Simulation summary

* TaV3Ni4 (space group No. 25), using the TaV3Pd4 cell parameters: GGA-PBEsol density of states within about 0.2 eV of the Fermi level 0.918 states/eV per atom